PhSH adsorbed on α-cristobalite SiO2(101) with 2.4 OSiMe3 and 2.4 OH per nm², coverage 0.61 per nm², intact / rev-vdW-DF2//r2SCAN+rVV10 (remark: not checked against measurements; distant slab atoms move, so it may depend on the cell's size; one of several forms of this termination) / electronic adsorption energy ΔE_ads, exothermic negative -0.61 eV